| compound | space group | system | method | remark | principal ¹⁷O hyperfine value (smallest in size) [MHz] | principal ¹⁷O hyperfine value (middle in size) [MHz] | principal ¹⁷O hyperfine value (largest in size) [MHz] | core-polarization part of the isotropic ¹⁷O hyperfine coupling [MHz] |
|---|---|---|---|---|---|---|---|---|
| alpha-quartz O2Si | P3221 | C–C complex (C_{Si}–C_{O}), charge -1, spin 1/2, about C1 symmetry, nucleus: O with 2 Si at 1.60 to 1.63 Å, 2.84 Å from the atom with the most spin | HSE06 | this charge is never the stable one | -10.8 | -10.9 | -21.9 | 2.58 |
| alpha-Al2O3 | - | N interstitial, charge +1, spin 1, about C1 symmetry, nucleus: O with 4 Al at 1.84 to 2.01 Å, 2.57 Å from the atom with the most spin | HSE06 | a lower, rearranged state exists; the ground state is unsure | -3.45 | -3.51 | -13.1 | 2.32 |
| monoclinic HfO2 | P21/c | interstitial Ni, charge +1, spin 1/2, about Ci symmetry, nucleus: O with 1 Ni at 1.98 Å and 3 Hf at 2.09 to 2.17 Å, 1.98 Å from the atom with the most spin, mean of 2 alike | HSE06 | - | -19.1 | -19.3 | -39.4 | 4.46 |